Simulation summary

With DFT (PBEsol), we obtain for HfO2:(La,Mo) in the polar Pca2₁ phase, on 6.25% and 3.12% of cation sites respectively (zero external stress, one Hf29La2MoO64 SQS supercell, one domain, index 1 for the long axis and 3 for the polar axis, pointing along P relative to fluorite) (remark: not checked against measurements) an elastic stiffness constant C44 of 84 GPa, an elastic stiffness constant C55 of 78 GPa and an elastic stiffness constant C66 of 115 GPa. Calculations on ZrO2:(Al,Ta) in the polar Pca2₁ phase, on 6.25% and 6.25% of cation sites respectively (one Zr28Al2Ta2O64 quasi-random supercell as a single-domain (001) film, equibiaxial strain of 0%, Voigt axes set with 1 on the long axis and 3 on the polarization vector counted from the fluorite structure) with r²SCAN+rVV10 (remark: not checked against measurements) yield an elastic stiffness constant C44 of 83 GPa, an elastic stiffness constant C55 of 71 GPa and an elastic stiffness constant C66 of 112 GPa. Calculations on polar o-Hf0.5Zr0.5O2 with 6.25% of the cations replaced by Ce (one Hf15Zr15Ce2O64 quasi-random supercell as a single-domain (001) film, equibiaxial strain of +3%, Voigt axes set with 1 on the long axis and 3 on the polarization vector counted from the fluorite structure) with DFT-LDA (remark: not checked against measurements) yield an elastic stiffness constant C44 of 82 GPa, an elastic stiffness constant C55 of 66 GPa and an elastic stiffness constant C66 of 96 GPa. With DFT-LDA, we obtain for Pca2₁ HfO2 with 6.25% Sc on cation sites, compensated by vacancies on 1.56% of O sites (one Hf30Sc2O63 quasi-random supercell as a single-domain (001) film, equibiaxial strain of +2%, Voigt axes set with 1 on the long axis and 3 on the polarization vector counted from the fluorite structure) (remark: not checked against measurements) an elastic stiffness constant C44 of 86 GPa, an elastic stiffness constant C55 of 80 GPa and an elastic stiffness constant C66 of 113 GPa. With DFT-LDA, we obtain for polar orthorhombic (Pca21) ZrO2 with S on 3.12% of the anion sites (cell and ions relaxed to zero stress, Zr32O62S2 cell, single-domain state, 1 along the long axis, 3 along P measured from the fluorite phase) (remark: not checked against measurements) an elastic stiffness constant C44 of 75 GPa, an elastic stiffness constant C55 of 94 GPa and an elastic stiffness constant C66 of 127 GPa. Calculations on Pca2₁ ZrO2 with 3.12% Mg on cation sites, compensated by vacancies on 1.56% of O sites (one Zr31MgO63 quasi-random supercell as a single-domain (111) film, equibiaxial strain of -2%, Voigt axes set with 1 on the long axis and 3 on the polarization vector counted from the fluorite structure) with DFT-LDA (remark: not checked against measurements) yield an elastic stiffness constant C44 of 83 GPa, an elastic stiffness constant C55 of 91 GPa and an elastic stiffness constant C66 of 125 GPa. With r²SCAN+rVV10, we obtain for ZrO2:(Y,Ta) in the polar Pca2₁ phase, on 6.25% and 6.25% of cation sites respectively (one Zr28Y2Ta2O64 quasi-random supercell as a single-domain (001) film, equibiaxial strain of -2%, Voigt axes set with 1 on the long axis and 3 on the polarization vector counted from the fluorite structure) (remark: not checked against measurements) an elastic stiffness constant C44 of 89 GPa, an elastic stiffness constant C55 of 99 GPa and an elastic stiffness constant C66 of 143 GPa. With DFT (PBEsol), we obtain for polar orthorhombic (Pca2_1) ZrO2, Y on 12.5% of cation sites, Ce on 6.25% of cation sites, compensating O vacancies on 3.12% of O sites (zero external stress, one Zr26Y4Ce2O62 SQS supercell, one domain, index 1 for the long axis and 3 for the polar axis, pointing along P relative to fluorite) (remark: not checked against measurements; the polar phase is strongly distorted) an elastic stiffness constant C44 of 57 GPa, an elastic stiffness constant C55 of 60 GPa and an elastic stiffness constant C66 of 77 GPa. With hybrid DFT (HSE06), we obtain for O-deficient orthorhombic Pca2_1 Hf0.25Zr0.75O2 with uncompensated vacancies on 3.12% of the O sites (zero external stress, one Zr24Hf8O62 SQS supercell, one domain, index 1 for the long axis and 3 for the polar axis, pointing along P relative to fluorite) (remark: not checked against measurements) an elastic stiffness constant C44 of 91 GPa, an elastic stiffness constant C55 of 85 GPa and an elastic stiffness constant C66 of 126 GPa. With r²SCAN+rVV10, we obtain for polar orthorhombic (Pca21) ZrO2 with La on 6.25% of the cation sites, Ge on 3.12% of the cation sites and compensating vacancies on 1.56% of the O sites (stress-free, one quasi-random Zr29La2GeO63 cell, single domain, axis 1 the long one and 3 along the polarization as counted from fluorite) (remark: not checked against measurements) an elastic stiffness constant C44 of 66 GPa, an elastic stiffness constant C55 of 59 GPa and an elastic stiffness constant C66 of 90 GPa. With r²SCAN+rVV10, we obtain for Pca2₁ ZrO2 with 6.25% Ga on cation sites, compensated by vacancies on 1.56% of O sites (one Zr30Ga2O63 quasi-random supercell as a single-domain (001) film, equibiaxial strain of +2%, Voigt axes set with 1 on the long axis and 3 on the polarization vector counted from the fluorite structure) (remark: not checked against measurements) an elastic stiffness constant C44 of 69 GPa, an elastic stiffness constant C55 of 41 GPa and an elastic stiffness constant C66 of 74 GPa. With DFT-LDA, we obtain for polar orthorhombic (Pca21) Hf0.5Zr0.5O2 with Ca on 3.12% of the cation sites, compensating vacancies on 1.56% of the O sites and uncompensated vacancies on 3.12% of the O sites (stress-free, one quasi-random Zr16Hf15CaO61 cell, single domain, axis 1 the long one and 3 along the polarization as counted from fluorite) (remark: not checked against measurements) an elastic stiffness constant C44 of 82 GPa, an elastic stiffness constant C55 of 85 GPa and an elastic stiffness constant C66 of 118 GPa. With DFT (PBEsol), we obtain for Pca2₁ ZrO2 with 6.25% Al on cation sites, compensated by vacancies on 1.56% of O sites (one Zr30Al2O63 quasi-random supercell as a single-domain (001) film, equibiaxial strain of +1%, Voigt axes set with 1 on the long axis and 3 on the polarization vector counted from the fluorite structure) (remark: not checked against measurements) an elastic stiffness constant C44 of 62 GPa, an elastic stiffness constant C55 of 44 GPa and an elastic stiffness constant C66 of 78 GPa. Calculations on polar orthorhombic (Pca21) ZrO2 with Be on 3.12% of the cation sites and compensating vacancies on 1.56% of the O sites ((111) film at -2% biaxial strain, one quasi-random Zr31BeO63 cell, single domain, axis 1 the long one and 3 along the polarization as counted from fluorite) with DFT-LDA (remark: not checked against measurements) yield an elastic stiffness constant C44 of 85 GPa, an elastic stiffness constant C55 of 96 GPa and an elastic stiffness constant C66 of 127 GPa. Calculations on Pca2₁ HfO2 with 3.12% Sr on cation sites, compensated by vacancies on 1.56% of O sites (one Hf31SrO63 quasi-random supercell as a single-domain (111) film, equibiaxial strain of -3%, Voigt axes set with 1 on the long axis and 3 on the polarization vector counted from the fluorite structure) with DFT (r2SCAN) (remark: not checked against measurements) yield an elastic stiffness constant C44 of 96 GPa, an elastic stiffness constant C55 of 95 GPa and an elastic stiffness constant C66 of 133 GPa. Calculations on Pca2₁ ZrO2 with 3.12% Ba on cation sites, compensated by vacancies on 1.56% of O sites (one Zr31BaO63 quasi-random supercell as a single-domain (111) film, equibiaxial strain of +3%, Voigt axes set with 1 on the long axis and 3 on the polarization vector counted from the fluorite structure) with DFT (PBEsol) (remark: not checked against measurements) yield an elastic stiffness constant C44 of 64 GPa, an elastic stiffness constant C55 of 35 GPa and an elastic stiffness constant C66 of 71 GPa. With r²SCAN+rVV10, we obtain for the polar o-phase of Hf0.5Zr0.5O2 (Pca2_1) with Ge substituting 3.12% of the cations and 1.56% of the O sites left vacant without charge compensation (zero external stress, one Zr16Hf15GeO63 SQS supercell, one domain, index 1 for the long axis and 3 for the polar axis, pointing along P relative to fluorite) (remark: not checked against measurements) an elastic stiffness constant C44 of 89 GPa, an elastic stiffness constant C55 of 87 GPa and an elastic stiffness constant C66 of 121 GPa. With DFT (r2SCAN), we obtain for HfO2:(La,Ta) in the polar Pca2₁ phase, on 6.25% and 6.25% of cation sites respectively (zero external stress, one Hf28La2Ta2O64 SQS supercell, one domain, index 1 for the long axis and 3 for the polar axis, pointing along P relative to fluorite) (remark: not checked against measurements) an elastic stiffness constant C44 of 91 GPa, an elastic stiffness constant C55 of 83 GPa and an elastic stiffness constant C66 of 123 GPa. With DFT (PBEsol), we obtain for Pca2₁ Hf0.5Zr0.5O2 with 18.8% Fe on cation sites, compensated by vacancies on 4.69% of O sites (zero external stress, one Hf13Zr13Fe6O61 SQS supercell, one domain, index 1 for the long axis and 3 for the polar axis, pointing along P relative to fluorite) (remark: not checked against measurements; the gap is narrow, which makes responses unsure; an electronic state is unsure) an elastic stiffness constant C44 of 61 GPa, an elastic stiffness constant C55 of 62 GPa and an elastic stiffness constant C66 of 87 GPa. Calculations on the polar o-phase of HfO2 (Pca2_1) with Si substituting 3.12% of the cations and 3.12% of the O sites left vacant without charge compensation (zero external stress, one Hf31SiO62 SQS supercell, one domain, index 1 for the long axis and 3 for the polar axis, pointing along P relative to fluorite) with hybrid DFT (HSE06) (remark: not checked against measurements) yield an elastic stiffness constant C44 of 93 GPa, an elastic stiffness constant C55 of 83 GPa and an elastic stiffness constant C66 of 117 GPa. Calculations on polar o-HfO2 with 6.25% of the cations replaced by Si (zero external stress, one Hf30Si2O64 SQS supercell, one domain, index 1 for the long axis and 3 for the polar axis, pointing along P relative to fluorite) with hybrid DFT (HSE06) (remark: not checked against measurements) yield an elastic stiffness constant C44 of 89 GPa, an elastic stiffness constant C55 of 20 GPa and an elastic stiffness constant C66 of 98 GPa. With DFT (r2SCAN), we obtain for O-deficient orthorhombic Pca2_1 HfO2 with uncompensated vacancies on 6.25% of the O sites (cell and ions relaxed to zero stress, Hf32O60 cell, single-domain state, 1 along the long axis, 3 along P measured from the fluorite phase) (remark: not checked against measurements) an elastic stiffness constant C44 of 95 GPa, an elastic stiffness constant C55 of 92 GPa and an elastic stiffness constant C66 of 135 GPa. With r²SCAN+rVV10, we obtain for Pca2₁ ZrO2 with 12.5% Nd on cation sites, compensated by vacancies on 3.12% of O sites (zero external stress, one Zr28Nd4O62 SQS supercell, one domain, index 1 for the long axis and 3 for the polar axis, pointing along P relative to fluorite) (remark: not checked against measurements; the polar phase is strongly distorted) an elastic stiffness constant C44 of 67 GPa, an elastic stiffness constant C55 of 60 GPa and an elastic stiffness constant C66 of 77 GPa. With DFT (r2SCAN), we obtain for Pca2₁ Hf0.5Zr0.5O2 with 6.25% Al on cation sites, compensated by vacancies on 1.56% of O sites (zero external stress, one Hf15Zr15Al2O63 SQS supercell, one domain, index 1 for the long axis and 3 for the polar axis, pointing along P relative to fluorite) (remark: not checked against measurements) an elastic stiffness constant C44 of 72 GPa, an elastic stiffness constant C55 of 56 GPa and an elastic stiffness constant C66 of 96 GPa.